Calculated properties

crystal & system & theory & remark & result \\
\hline
a free-standing (111) film of 5 cation layers cut from non-polar orthorhombic (Pbcn) ZrO2 & indexed on a 5.0 × 5.6 × 5.2 Å cell, with 2 H2O taken up on each face per 48 Å² cell & r2SCAN on r2SCAN+rVV10 geometries & the same calculation in r2SCAN+rVV10 missed its lab check; the Pbcn crystal isn't quite a minimum; the bare film is only metastable; it may have no barrier to the lower form; only metastable & binding energy per adsorbed H2O relative to the pristine film (negative for favorable binding) -1.645 eV \\
substrate-free Hf0.5Zr0.5O2 film 5 cation layers thick, cut parallel to the (101) plane of the tetragonal P42/nmc crystal & hkl relative to a 3.6 Å × 3.6 Å × 5.2 Å cell, alternating Hf and Zr cation planes, each surface covered with 4 HF per 45 Å² cell & LDA on r2SCAN+rVV10 geometries & not checked against measurements; the bare film is only metastable; it may have no barrier to the lower form; only metastable & binding energy per adsorbed HF relative to the pristine film (negative for favorable binding) -1.811 eV \\
Pca2_1 HfO2 (001) slab in vacuum (6 cation layers) & polar axis c, with 2 × (O added as a peroxide) on each face per 26 Å² cell, faces named by its polarization as cut & PBEsol on r2SCAN+rVV10 geometries & not checked against measurements; the film left that phase as it relaxed, and what it became depends on the search; rough, as the bare film leaves this phase & chemisorption energy per O from O2 as a peroxo species on the bare film (negative when favoured) 0.187 eV \\